tetragonal ZrCu2Ga (P4/mmm); PET-OMAD-S (machine-learned potential); incompressibility 132 GPa
monoclinic ordered In0.5Al0.25Ga0.25S0.5Se0.5 (Pm); rVV10; incompressibility 32 GPa
Mn2FeSn (F-43m); PBEsol (remark: doubtful); incompressibility 155 GPa
trigonal RbKLiRhH6 (P3m1); PBEsol; incompressibility 17 GPa
SrCaAgAs (F-43m); PBEsol; incompressibility 46 GPa
monoclinic SrS4 (P2/m); PBEsol; incompressibility 33 GPa
Nb8Cu2AlIn (P422); MACE-MPA-0 (machine-learned potential); incompressibility 159 GPa
NaCdP (P-6m2); PBEsol; incompressibility 37 GPa
FeNi5Zn2C2 (I4/mmm); PET-OMat-S (machine-learned potential); incompressibility 200 GPa
monoclinic InAlSe3 (Cc); PBEsol; incompressibility 27 GPa
tetragonal SrCu2 (I4_1/amd); HSE06; incompressibility 43 GPa
rhombohedral BaAgCuSi (R3m); PET-MAD-S 1.6 (machine-learned potential); incompressibility 53 GPa
hexagonal Ta2Mo3C2N3 (P-6m2); MACE-MPA-0 (machine-learned potential); incompressibility 382 GPa
hexagonal Hf2ZnC (P6_3/mmc); PBEsol; incompressibility 132 GPa
YScSb (P4/nmm); PBEsol; incompressibility 76 GPa
Nb3Mo2Rh (P4/mmm); PET-OMAD-S (machine-learned potential); incompressibility 208 GPa